DFT results

formula  symmetry  theory  remark  top optical phonon [cm⁻¹]
scandium orthoaluminate  P2₁/m  r2SCAN  without LO-TO splitting  816
TaMoW₂ intermetallic  Fm3̄m  SevenNet-0 (machine-learned potential)  without LO-TO splitting  130